Calculated properties

Calculations on (0001) cleavage through a layer of substitutional Sc on Ru sites in ruthenium (space group P6₃/mmc) (scandium sheet concentration 3.95/nm², equivalent to 1 in every 4 primitive planar cells, neutral supercell, split at an interlayer distance of 2.13 Å) with PBEsol on rescaled r²SCAN geometries (remark: the same calculation in r2SCAN missed its lab check) yield a change in the relaxed work of separation per Sc atom (its segregation energy from the crystal to the new surface, negative if it embrittles) of -1.31 eV and a relative change in the relaxed work of separation (from the pure crystal's) of -13.7 %.